First-principles data

a monoclinic Mo8WNb2(001) slab (C2/m) (6.8 Å slab) was studied in r2SCAN+rVV10, where its surface energy equals 3.66 J/m2.